Calculated properties

When a free-standing HfO2 slab (parent phase: monoclinic P21/c, orientation: (011), cation layers: 10) (pristine surface) is calculated with LDA on r²SCAN+rVV10 geometries (remark: not checked against measurements), the specific surface energy (mean of both faces) is 1.83 J/m2, the excess energy over the monoclinic bulk crystal (space group P21/c) is 426.6 meV per cation and the unsigned vacuum potential jump ΔV_vac between opposite faces is 0.00 eV. When a free-standing ZrO2 slab (parent phase: monoclinic P21/c, orientation: (100), cation layers: 6) (replacement of 3 O by 2 N at an areal density of 1 per 28 Å² on each face) is calculated with HSE06 on r²SCAN+rVV10 geometries (remark: not checked against measurements), the specific surface energy (mean of both faces, relative to the crystal and free NH3 and H2O at 0 K) is 4.24 J/m2, the energy measured from bulk monoclinic (P21/c) and reservoirs of free NH3 and H2O at 0 K is 1221.1 meV per cation, the net energy cost per swap of 3 O in the bare film for 2 N, supplied by NH3 with loss of H2O (negative if downhill) is 4.519 eV, the unsigned vacuum potential jump ΔV_vac between opposite faces is 0.00 eV and the ionization energy shift with respect to the bare film (referenced to the bulk band edge, average of both faces) is -2.01 eV. When a freestanding (210)-oriented antipolar Pbca Hf0.5Zr0.5O2 thin film with a thickness of 12 cation layers (clean slab, Hf and Zr on alternating planes, indexed to a 10.0 × 5.2 × 5.1 Å bulk cell) is calculated with LDA on r²SCAN+rVV10 geometries (remark: not checked against measurements), the specific surface energy (mean of both faces) is 1.78 J/m2, the excess energy over the monoclinic bulk crystal (space group P21/c) is 367.2 meV per cation, the bulk energy of the parent phase with respect to monoclinic P21/c bulk is 27.2 meV per cation and the unsigned vacuum potential jump ΔV_vac between opposite faces is 0.16 eV.